| Formula | System | Functional | Spin population summed over all Al atoms [electrons] | Spin population summed over all N atoms [electrons] | Spin population summed over all Y atoms [electrons] |
|---|---|---|---|---|---|
| AlN | V_N-Y_Al, Q = 0, S = 1/2, point group ~Cs | hybrid DFT (HSE06) | 0.51 | 0.24 | 0.25 |